Simulation summary

- low-density amorphous structure of InGaZnO₄ at 5.53 grams per cubic centimetre, In atom (neighbours O at 2.02, 2.11, 2.12, 2.13 and 2.21 Å; nearest metal Ga at 3.01 Å; 2.69 Å from the defect) at interstitial H (charge 0; as H on metal; nearest metals In at 2.1 Å, In at 2.7 Å, In at 2.8 Å, Zn at 3.0 Å and In at 3.4 Å): HSE06 on r2SCAN geometries (remark: a learned potential made the glass; this form is never the stable one in HSE06) Ns↑ − Ns↓ in the atom's PAW sphere -0.004 electrons, np↑ − np↓ within the atomic PAW sphere -0.005 electrons, d contribution to the atomic spin moment inside the PAW sphere -0.001 electrons